Computed values

| Formula | Symmetry | Method | Magnetization M [μB/atom] |
|---|---|---|---|
| HfCo6Zn5 | Cmmm | r2SCAN | 0.00 |